Simulation summary

PBE run on orthorhombic TiGeO4 (space group Cmmm), (0 1 0)-oriented surface, 6.4 Å thick film (remark: doubtful: it includes the strain energy of another functional's geometry) finished: surface energy = 0.55 J/m²
PBEsol run on tetragonal MgCdSe2 (space group I-42d), (1 1 0)-oriented surface, 4.2 Å thick film finished: mean distance to the nearest neighbour = 2.522 Å, distance between the film's outermost nuclei = 2.605 Å, shortest distance between two atoms = 2.500 Å